DFT results

When YMgGaS4 in Imma is calculated with r2SCAN meta-GGA, the root mean square displacement (RMSD) of Y along the crystallographic a axis at 298 K is 0.084 angstrom, the rms displacement of Y along the b axis at 298 K is 0.098 angstrom, the rms thermal displacement of Y atoms parallel to c at 298 K is 0.097 angstrom, the root mean square displacement (RMSD) of Mg along the crystallographic a axis at 298 K is 0.119 angstrom, the rms displacement of Mg along the b axis at 298 K is 0.105 angstrom and the rms thermal displacement of Mg atoms parallel to c at 298 K is 0.109 angstrom.